## MnO (P42/mmc)
WC results
net moment: 1.80 μB per atom

## ScAcTeO6(11-20) surface (P312), 5.4 Å thick film
GGA-PBEsol results
calculated smallest direct gap: 2.224 eV

## In2MgSr3(110) surface (P4/mmm), 11.5 Å thick film
GGA-PBEsol results
surface energy: 0.56 J/m²

## Cr2EuAs2 (Immm), iron-for-chromium substitution (Fe_Cr), site fraction 1/16
r²SCAN results
density of states within about 0.4 eV of the Fermi level: 1.126 states/eV per atom
net spin moment of the cell: 0.006 μB
largest spin moment on one atom: 6.869 μB

## Ag2MgGeS4 (Pmn21), antimony-for-germanium substitution (Sb_Ge), site fraction 1/4
r²SCAN results
net spin moment of the cell: 1 μB
largest spin moment on one atom: 0.188 μB

## Ga3In3P5As (Pm), germanium-for-gallium substitution (Ge_Ga) (site 1 of 3), site fraction 1/6
r2SCAN+SOC results
substitution energy: 1.57 eV

## Co2NiCu (R3m), (11-20) surface, 6.2 Å film
SevenNet-0 (machine-learned potential) results
surface energy: 2.04 J/m²

## BeHg4Se3TeS (C2)
r²SCAN results
density: 7.392 g/cm³
mean distance to the nearest neighbour: 2.520 Å
lattice constant a: 5.902 Å
lattice constant b: 31.00 Å
lattice constant c: 5.932 Å
β of the conventional cell: 90.16 °

## Ga6Al2P3As5 (Pm), neutral As-on-Al antisite (site 2 of 2), 32-atom cell, from the pure elements
HSE results
remark: doubtful: it includes the strain energy of another functional's geometry
defect formation energy: 2.96 eV

## ZrBrCl (R3m), 2D slab, 2L
r2SCAN+D3(BJ) results
cleavage energy: 0.32 J/m²

## ZrNiSi (P4/nmm), (001) surface, 12.7 Å film
TM results
work function: 3.05 eV

## Ru3Ta2La(110) surface (P4/mmm), 8.9 Å thick film
HSE results
calculated band gap: 0.00 eV

## MgHf2Ni2 (P4/mbm), (100) surface, 3.6 Å film
vdW-DF-cx results
density of states within about 0.2 eV of the Fermi level: 0.897 states/eV per atom

## SnAu(110) surface (P4/mmm), 19.5 Å thick film
r²SCAN results
surface energy: 0.42 J/m²

## rhombohedral BiBaO3(10-10) surface (R-3), 5.3 Å thick film
PET-MAD-S 1.6 (machine-learned potential) results
surface energy: 0.93 J/m²

## Y3Ca3P3TeS2 (Cm)
HSE results
elastic Debye temperature: 391.4 K